First-principles data

According to DFT-PBEsol, a (100)-oriented surface of tetragonal Mg2AgAlS4 in #121 (8.5 Å thick film) has an electron affinity (EA) of 4.64 eV.